Within r2SCAN meta-GGA, the Sn_In-H complex near the amorphous Al₂O₃/bixbyite In₂O₃(001) interface (at a depth of 3.7 Å from interface 1 in bixbyite In₂O₃) (remark: one site in one model; not checked against measurements) is found to have a binding energy (positive if bound) relative to interstitial H 7.3 Å into the bixbyite In2O3 (Fermi level at the VBM of bixbyite In2O3) of -0.52 eV, a binding energy (positive if bound) relative to interstitial H 7.3 Å into the bixbyite In2O3 (Fermi level at mid-gap of bixbyite In2O3) of -0.52 eV and a binding energy (positive if bound) relative to interstitial H 7.3 Å into the bixbyite In2O3 (Fermi level at the CBM of bixbyite In2O3) of -0.52 eV.